| Compound | Space group | System | Theory | Remark | Result |
|---|---|---|---|---|---|
| BaSrBiAt | R3m | Na substituting for Sr, 1 in 7 | optPBE-vdW | doubtful: the moment doesn't fit the electron count, so bands are partly filled on this k-mesh | net spin magnetisation per cell 0.503 μ_B; largest on-site spin moment 0.052 μ_B |
| TaW3S5Se3 | #1 | neutral Se-on-S antisite (site 2 of 5), 24-atom simulation cell, with respect to the elemental phases | PET-OMat-S (machine-learned potential) | doubtful: it includes the strain energy of another functional's geometry | defect formation energy 0.6 eV |
| Ga4TeSe3 | P21/m | neutral Ga interstitial, 32-atom cell, from the pure elements | DFT-LDA | doubtful: it includes the strain energy of another functional's geometry | defect formation energy 1.2 eV |
| Sc4Ni3PtSe14 | R-3m | - | DFT (PBEsol) | - | enthalpy of mixing ΔH_mix from the Fd-3m end members Sc2Ni2Se7 and Sc2Pt2Se7 3.674 meV per atom |
| TaNbMoP3 | #8 | neutral Mo-on-Ta antisite, 36-atom simulation cell, with respect to the elemental phases | PET-MAD-S 1.6 (machine-learned potential) | - | defect formation energy 0.7 eV |
| NbCoP (010) surface | #62 | 5.4 Å thick film | HSE06 hybrid DFT | - | calculated electronic band gap 0.0 eV |
| L12 Ni3Fe | - | Rh substituting for Fe, substituted fraction x = 1/8 | HSE06 hybrid DFT | doubtful: it includes the strain energy of another functional's geometry | substitution energy E_sub 1.0 eV |
| Ti2MoAu (110) surface | #225 | 8.9 Å thick film | optB88-vdW | doubtful: it includes the strain energy of another functional's geometry | E_surf 2.1 J/m^2 |
| Lu4PtCd | F-43m | neutral Pt vacancy, 24-atom cell, from the pure elements | r2SCAN meta-GGA | - | defect formation energy 3.6 eV |
| ScWO4 (010) surface | #65 | 13.9 Å thick film | HSE06 hybrid DFT | doubtful: it includes the strain energy of another functional's geometry | E_surf 0.8 J/m^2 |
| NiAu (001) surface | #129 | 6.9 Å thick film | HSE06 hybrid DFT | - | calculated electronic band gap 0.0 eV |
| MnFeSn4 | #97 | - | PET-OMat-S (machine-learned potential) | - | volume 19 A^3/atom |
| Cs2Al2P2S | #12 | neutral missing S atom, 35-atom supercell | HISS | - | calculated largest energy gap near the Fermi level 1.632 eV; calculated energy gap between occupied and unoccupied states 1.632 eV |
| TaSn | - | (001)-oriented slab, ≈11 Å thick, Sn → Ge substitution at the outermost Sn sites | TM | - | calculated electronic band gap 0.0 eV |
| SrCa4Au2 (001) surface | #11 | 8.1 Å thick film | HSE06 hybrid DFT | - | vacuum work function 2.5 eV |
| SiGe | #146 | Al substituting for Ge (next to 2 Ge and 2 Si), substituted fraction x = 1/16 | HSE06 hybrid DFT | - | calculated energy gap between occupied and unoccupied states 0.000 eV |
| Mo2Ir5Pt | #38 | Nb substituting for Mo (site 2 of 2), substituted fraction x = 1/8 | GAM | - | D(E) averaged from about 0.4 eV below to about 0.4 eV above EF 0.759 states/eV per atom |
| V7Ni | #229 | Cu substituting for Ni, substituted fraction x = 1/4 | HSE06 hybrid DFT | - | substitution energy E_sub 1.0 eV |
| RuCoGaSi | #216 | - | r2SCAN meta-GGA | - | unit cell dimension a 5.766 Å |
| Li2TlAlSe4 | I-4 | neutral Tl vacancy, 40-atom cell | r2SCAN0 | doubtful | calculated largest energy gap near the Fermi level 1.892 eV |
| Ba3Al2Ge2 (100) surface | #71 | 4.3 Å thick film | SevenNet-0 (machine-learned potential) | - | E_surf 0.5 J/m^2 |
| FeMnNi3 | Imm2 | - | r2SCAN meta-GGA | doubtful: it relaxed to a cell whose proportions differ from the given one's by over 8% | volume 12 A^3/atom |
| Si5C | #10 | Sb substituting for Si (site 3 of 5), substituted fraction x = 1/20 | r2SCAN+SOC | - | substitution energy E_sub 0.9 eV |
| MgCdS2 | #8 | - | HSE06 hybrid DFT | - | calculated minimum direct band gap 3.151 eV |
| CsMnTe2 | #2 | Mg substituting for Mn, substituted fraction x = 1/8 | PBE0 | doubtful | calculated largest energy gap near the Fermi level 0.767 eV; calculated energy gap between occupied and unoccupied states 0.000 eV |
| Pd3NiS4 | #84 | neutral missing Ni atom, 32-atom simulation cell, with respect to the elemental phases | r2SCAN meta-GGA | - | defect formation energy 2.7 eV |
| Zr4Co3RuSi4 | #2 | - | DFT (PBEsol) | doubtful: it relaxed to a cell whose proportions differ from the given one's by over 8% | bulk modulus B 191 GPa |
| GaAlSb2 | #122 | - | PET-OMAD-S+D3(BJ) (machine-learned potential) | - | E_f 0.0 eV atom⁻¹ |
| Cd2Zn3S5 | Cm | Hg substituting for Cd (site 2 of 2), 1 in 6 | r2SCAN meta-GGA | - | calculated largest energy gap near the Fermi level 1.872 eV; calculated energy gap between occupied and unoccupied states 1.872 eV |
| Rh4InSn6 (001) surface | #121 | 4.8 Å thick film | HISS | - | calculated electronic band gap 0.0 eV |
| Mg6ZnAl | #187 | neutral missing Zn atom, 48-atom supercell | DFT-LDA | - | D(E) averaged from about 0.4 eV below to about 0.4 eV above EF 0.372 states/eV per atom |
| Al3Ga2NP4 | #1 | - | TASK | - | hole eff. mass (directional harmonic avg.) 0.477 m_0 |